Computed values

When the initial uptake of bis(ethylcyclopentadienyl)ruthenium after the inhibitor butylphosphonic acid (100 Pa; a full layer wherever it stays) on bare Ru(0001) vs. hydroxylated m-ZrO$_{2}$(-111), σ(μ-OH) = 4.5 nm⁻² (partial pressure of the precursor: 10 Pa) is calculated with transition-state theory on optB88-vdW//r²SCAN+rVV10 (no better than guessing on published processes) (remark: r2SCAN+rVV10 missed its lab check on sticking probabilities; first steps on ideal surfaces, not a film's selectivity; this approach missed its lab check on selectivity; uptake on Ru(0001) may be too low; uptake on ZrO2 may be too low), the log10 uptake rate on Ru(0001) minus log10 uptake rate on ZrO$_{2}$ at 150 °C is -52.0 and the log10 uptake rate on Ru(0001) minus log10 uptake rate on ZrO$_{2}$ at 250 °C is -42.3.